crystal & symmetry & theory & remark & formation energy referenced to the Pm-3m phases of RhAl and PtAl [meV atom⁻¹] \\
\hline
Al2PtRh & P4/mmm & sX-LDA & doubtful: it includes the strain energy of another functional's geometry & 16.01 \\